Calculated properties

[PBE+D3] monoclinic Cd2Zn2Se3Te in Cm, monoclinic, (010) surface, slab thickness = 6.3 Å (remark: doubtful: it includes the strain energy of another functional's geometry): γ_surf = 0.39 J/m^2
[PET-OMAD-S (machine-learned potential)] rhombohedral Al2CS in R-3m, rhombohedral: elastic stiffness c44 = 83.61 GPa, Voigt-Reuss-Hill Poisson ratio ν_VRH = 0.189, polycrystalline longitudinal sound velocity = 9.598 km/s, aggregate shear-wave velocity V_S = 5.946 km/s, Θ_D (elastic) = 852.4 K